Compound; Symmetry; System; Theory; Maximum power factor divided by relaxation time at 300 K [×10¹⁰ W/(m K² s)]; Maximum power factor divided by relaxation time at 600 K [×10¹⁰ W/(m K² s)]; Maximum power factor divided by relaxation time at 900 K [×10¹⁰ W/(m K² s)]
MgSe2O5 (magnesium diselenite); Pbcn, orthorhombic; n-type carriers; r²SCAN+SOC; 4.9; 11; 16